## Ag2Cu3Al8 in Cmmm, (110) surface, 6.8 Å film
HSEsol results
remark: doubtful
average DOS within approximately ±0.2 eV of the Fermi level: 0.308 states/eV per atom

## CoNi₃ in R3̄m, (101̄0) surface, thickness t = 4.2 Å
DFT-HSE06 results
remark: doubtful: the cells may be in different spin or electronic states, so their differences needn't come from the stated change
average DOS within approximately ±0.2 eV of the Fermi level: 0.266 states/eV per atom
spin polarisation of the electronic states near the Fermi level: -15.54 %
max. atomic spin moment ms: 2.159 Bohr magnetons

## La₂PdAl₆ in P3̄m1, (101̄0) surface, thickness t = 10.5 Å
HISS results
average DOS within approximately ±0.2 eV of the Fermi level: 0.335 states/eV per atom

## AgCu₃ in P4/nmm, (100) surface, thickness t = 6.8 Å
DFT-r2SCAN results
average DOS within approximately ±0.2 eV of the Fermi level: 0.290 states/eV per atom

## Ca₂Pd₄InSn in P3̄m1
DFT-HSE06 results
average DOS within approximately ±0.2 eV of the Fermi level: 0.377 states/eV per atom

## Co₂Pd in P6̄2m
DFT-r2SCAN results
average DOS within approximately ±0.2 eV of the Fermi level: 0.667 states/eV per atom
spin polarisation of the electronic states near the Fermi level: -62.44 %
max. atomic spin moment ms: 2.074 Bohr magnetons

## Pd₂Ag₇ in P3̄1m, (0001) surface, thickness t = 6.9 Å
r2SCAN+SOC results
remark: doubtful
average DOS within approximately ±0.2 eV of the Fermi level: 0.444 states/eV per atom

## MnNiS₄ in C2/m, sheet, 1-layer slab
DFT (LDA) results
average DOS within approximately ±0.2 eV of the Fermi level: 0.380 states/eV per atom
max. atomic spin moment ms: 2.594 Bohr magnetons

## NbVB in I4/mmm, (100) surface, thickness t = 8.2 Å
optB88-vdW results
average DOS within approximately ±0.2 eV of the Fermi level: 0.771 states/eV per atom

## PtPd₅Ag₄ in P4/mmm
DFT-r2SCAN results
remark: doubtful
average DOS within approximately ±0.2 eV of the Fermi level: 0.724 states/eV per atom

## TiFe₂Rh in F4̄3m, (110) surface, thickness t = 4.2 Å
DFT-PBEsol results
remark: doubtful
average DOS within approximately ±0.2 eV of the Fermi level: 0.972 states/eV per atom
spin polarisation of the electronic states near the Fermi level: -28.61 %
max. atomic spin moment ms: 2.751 Bohr magnetons

## Fe2Co2PtNi in P-3m1, (10-10) surface, 14.0 Å film
BEEF-vdW results
average DOS within approximately ±0.2 eV of the Fermi level: 0.739 states/eV per atom
spin polarisation of the electronic states near the Fermi level: -59.43 %
max. atomic spin moment ms: 2.946 Bohr magnetons

## MnIrCoAl in F4̄3m, (110) surface, thickness t = 6.2 Å
DFT-PBEsol results
average DOS within approximately ±0.2 eV of the Fermi level: 1.008 states/eV per atom
spin polarisation of the electronic states near the Fermi level: 10.12 %
max. atomic spin moment ms: 3.293 Bohr magnetons

## Mg₃Au₄Zn in P4/mmm, (110) surface, thickness t = 11.5 Å
DFT-PBEsol results
remark: doubtful
average DOS within approximately ±0.2 eV of the Fermi level: 0.362 states/eV per atom

## Fe₅Co₄Ge in C2/m, (100) surface, thickness t = 11.5 Å
DFT-r2SCAN results
average DOS within approximately ±0.2 eV of the Fermi level: 0.477 states/eV per atom
spin polarisation of the electronic states near the Fermi level: -36.96 %
max. atomic spin moment ms: 3.179 Bohr magnetons

## titanium monoaluminide (TiAl) in Pmma, (010) surface, thickness t = 17.4 Å
DFT (LDA) results
average DOS within approximately ±0.2 eV of the Fermi level: 1.132 states/eV per atom

## ScSnO₂ in R3̄m, (112̄0) surface, thickness t = 9.6 Å
DFT-PBEsol results
average DOS within approximately ±0.2 eV of the Fermi level: 0.110 states/eV per atom

## TiSnSe₄ in C2/m, sheet, 2-layer
rVV10 results
average DOS within approximately ±0.2 eV of the Fermi level: 0.256 states/eV per atom

## Y₃CTe in Cmcm
HISS results
average DOS within approximately ±0.2 eV of the Fermi level: 0.481 states/eV per atom

## CrZrTaC₃ in Imm2, (010) surface, thickness t = 6.7 Å
HSEsol results
average DOS within approximately ±0.2 eV of the Fermi level: 0.204 states/eV per atom
spin polarisation of the electronic states near the Fermi level: 29.72 %
max. atomic spin moment ms: 2.583 Bohr magnetons

## B2 ZrCo in Pm-3m, (110) surface, 11.1 Å film
MVS results
remark: not the ground state
average DOS within approximately ±0.2 eV of the Fermi level: 0.635 states/eV per atom
spin polarisation of the electronic states near the Fermi level: 28.15 %
max. atomic spin moment ms: 1.467 Bohr magnetons

## TaMo7 in R-3m, (10-10) surface, 3.9 Å film
HSE12s results
average DOS within approximately ±0.2 eV of the Fermi level: 0.637 states/eV per atom

## Ag4Cu in I4/m, (100) surface, 9.5 Å film
vdW-DF-C09 results
remark: doubtful
average DOS within approximately ±0.2 eV of the Fermi level: 0.259 states/eV per atom

## L21 YAu₂In, (110) surface, thickness t = 7.3 Å
v2-sregTM results
average DOS within approximately ±0.2 eV of the Fermi level: 0.503 states/eV per atom

## Au3CuIn2Sn6 in P-3m1, (10-10) surface, 11.4 Å film
DFT-HSE06 results
average DOS within approximately ±0.2 eV of the Fermi level: 0.347 states/eV per atom

## MnCoPt₂Ni₂ in P2/m
DFT (LDA) results
average DOS within approximately ±0.2 eV of the Fermi level: 1.412 states/eV per atom
spin polarisation of the electronic states near the Fermi level: 1.95 %
max. atomic spin moment ms: 3.135 Bohr magnetons

## Ir₂Sn₃ in C2/c, (010) surface, thickness t = 12.0 Å
HSEsol results
average DOS within approximately ±0.2 eV of the Fermi level: 0.291 states/eV per atom

## HgSnBi₂ in Fm3̄m, (110) surface, thickness t = 8.1 Å
DFT-HSE06 results
remark: doubtful
average DOS within approximately ±0.2 eV of the Fermi level: 0.498 states/eV per atom

## Sr2IrZn in R3m, (11-20) surface, 19.5 Å film
HLE17 results
average DOS within approximately ±0.2 eV of the Fermi level: 0.635 states/eV per atom

## TaWMo₂ in Immm, (010) surface, thickness t = 4.5 Å
DFT-PBEsol results
average DOS within approximately ±0.2 eV of the Fermi level: 1.298 states/eV per atom

## Zr₃Mn₃Ge₂Si in P6̄2m, (101̄0) surface, thickness t = 11.3 Å
DFT-HSE06 results
average DOS within approximately ±0.2 eV of the Fermi level: 0.280 states/eV per atom
spin polarisation of the electronic states near the Fermi level: -24.92 %
max. atomic spin moment ms: 3.816 Bohr magnetons

## Ag₂Cu₄Al in R3m
DFT-PBEsol results
average DOS within approximately ±0.2 eV of the Fermi level: 0.303 states/eV per atom